| Compound | Symmetry | System | Method | Remark | Average DOS within approximately ±0.2 eV of the Fermi level [states/eV per atom] |
|---|---|---|---|---|---|
| tetragonal Mg3NbAu4 | P4/mmm | +1% biaxial strain in the (001) plane | HSE | doubtful: the k-mesh, or the interpolation on it, may be too coarse | 0.366 |
| orthorhombic Ru5Ir | Cmmm | on the lattice of Fe5Ir | vdW-DF | - | 1.409 |